First-principles data

| compound | space group | functional | density [g/cm^3] | energy above the convex hull of competing phases [meV/atom] | atomization energy per atom [eV atom⁻¹] | electronic DOS g(EF) [per eV per atom] |
|---|---|---|---|---|---|---|
| NaBa4Cd3 | P4/mmm | r²SCAN | 4.55 | 1 | 1.83 | 0.80 |